DFT results

[r²SCAN+rVV10] hydroxylated α-cristobalite SiO2(101) (single silanols, 4.9 OH/nm²), reaction B-O-H* + AlMe3 → B-O-AlMe2* + CH4 (next cycle's ligand exchange; following O-H* + BCl3 → O-BCl2* + HCl and then O-BCl2* + H2O → O-BCl(OH)* + HCl and then O-BCl(OH)* + H2O → O-B(OH)2* + HCl; the grafted B is bonded to one O of the surface), simulation cell of area 1.63 nm²: pre-reaction HOMO level of the slab relative to E_vac = -8.05 eV, pre-reaction slab LUMO (vs. vacuum) = -1.42 eV, transition-state shift in the cell's outward dipole with respect to the surface before the reaction step = -0.14 e Å